1. Sr₂Ge (Fm3̄m, #225): DD-RSH-CAM computed band gap 0.79 eV
2. CuF₃ (C2/m, #12), (001) biaxial strain, ε = -1.6%: PBEsol+DMFT computed band gap 4.60 eV
3. ZnMgS₂ (P3m1, #156): HSE computed band gap 3.67 eV
4. MgCaPH (R3̄m, #166), biaxially strained by +2% in the (112̄0) plane, cell otherwise fixed: HSE03 computed band gap 1.92 eV
5. C15 LaNi2 (Fd-3m): HSE computed band gap 0.00 eV; vs expt.: LaNi2 (phase not stated): band gap 0 eV (a metal, no gap)
6. Si2SO3 (C2): B1WC computed band gap 6.09 eV
7. Ni₄TeS₃ (Pm, #6), +1.5% [100] uniaxial strain: TM computed band gap 0.00 eV
8. Zr₂Hf₂N₃ (I4/mmm, #139): HSE computed band gap 0.00 eV